{"compound": "Sr2Sn", "space_group": "Pnma", "method": "r²SCAN+rVV10, calibrated", "isomer shift of ¹¹⁹Sn [mm/s]": 1.84}
{"compound": "Rb2SnAs2O6", "space_group": "P-3m1", "method": "r²SCAN+rVV10, calibrated", "isomer shift of ¹¹⁹Sn [mm/s]": 0.15}
{"compound": "Sn4SbSe7", "space_group": "Cm", "system": "element: Sn", "method": "r²SCAN+rVV10, calibrated", "isomer shift of ¹¹⁹Sn [mm/s]": 2.83}
{"compound": "Sn2Te3", "space_group": "R-3m", "system": "element: Sn", "method": "r²SCAN, calibrated", "isomer shift of ¹¹⁹Sn [mm/s]": 2.57}